When CuAgZn$_2$ intermetallic (Fm$\bar{3}$m, no. 225) is calculated with PET-OMAD-S (machine-learned potential) (remark: without LO-TO splitting), the highest-frequency Γ mode without LO–TO splitting is 182 1/cm.
We ran HSE06+D3(BJ) on HfOHI (R$\bar{3}$m, no. 166) (remark: without LO-TO splitting) and found that its highest-frequency Γ mode without LO–TO splitting is 1343 1/cm.
We ran PET-OMAD-S (machine-learned potential) on Zn5S4Te (P3m1) (-3% uniaxial strain along [1-100], other dimensions held) (remark: without LO-TO splitting) and found that its highest-frequency Γ mode without LO–TO splitting is 354 1/cm.
We ran GGA-PBEsol on lutetium sesquiselenide (Lu$_2$Se$_3$) (P$\bar{3}$m1, no. 164) (remark: without LO-TO splitting) and found that its highest-frequency Γ mode without LO–TO splitting is 194 1/cm.
We ran rVV10 on TiIr2Al (Fm-3m) (remark: without LO-TO splitting) and found that its highest-frequency Γ mode without LO–TO splitting is 293 1/cm.
When the yttrium molybdenum oxide Y$_6$MoO$_{12}$ (R$\bar{3}$, no. 148) is calculated with r²SCAN (remark: without LO-TO splitting), the highest-frequency Γ mode without LO–TO splitting is 761 1/cm.
We ran LDA on WMo$_2$Cr intermetallic (P4/mmm, no. 123) (remark: without LO-TO splitting) and found that its highest-frequency Γ mode without LO–TO splitting is 261 1/cm.
We ran PET-OMAD-S+D3(BJ) (machine-learned potential) on ordered AlP$_{0.5}$As$_{0.25}$Sb$_{0.25}$ (Pmm2, no. 25) (remark: without LO-TO splitting) and found that its highest-frequency Γ mode without LO–TO splitting is 415 1/cm.
We ran GGA-PBEsol on Zn$_4$BeS$_4$Te (R3m, no. 160) (-3.6% uniaxial strain along [11-20], other dimensions held) (remark: without LO-TO splitting) and found that its highest-frequency Γ mode without LO–TO splitting is 598 1/cm.
We ran r²SCAN on PdFeOTe (P4/nmm) (remark: doubtful: it relaxed to a cell whose proportions differ from the given one's by over 8%; without LO-TO splitting) and found that its highest-frequency Γ mode without LO–TO splitting is 534 1/cm.
We ran r²SCAN on alpha-dimagnesium tricarbide (-3.6% biaxial strain in the (001) plane, other dimensions held) (remark: without LO-TO splitting) and found that its highest-frequency Γ mode without LO–TO splitting is 1819 1/cm.
We ran r²SCAN on B$_3$N$_2$As (I$\bar{4}$m2, no. 119) (+2.25% uniaxial strain along [110]) (remark: without LO-TO splitting) and found that its highest-frequency Γ mode without LO–TO splitting is 996 1/cm.
We ran GGA-PBEsol on AlCa$_3$O$_4$F (I4/mcm, no. 140) (on the lattice of Sr3AlO4F) (remark: without LO-TO splitting) and found that its highest-frequency Γ mode without LO–TO splitting is 684 1/cm.
We ran SevenNet-l3i5 (machine-learned potential) on FePt$_3$ intermetallic (I4/mmm, no. 139) (remark: without LO-TO splitting) and found that its highest-frequency Γ mode without LO–TO splitting is 160 1/cm.
When MnCo5As (P4/mmm) is calculated with r²SCAN (remark: doubtful: it relaxed to a cell whose proportions differ from the given one's by over 8%; without LO-TO splitting), the highest-frequency Γ mode without LO–TO splitting is 293 1/cm.
We ran GGA-PBEsol on the lead tin telluride Pb$_4$SnTe$_5$ (Immm, no. 71) (remark: without LO-TO splitting) and found that its highest-frequency Γ mode without LO–TO splitting is 115 1/cm.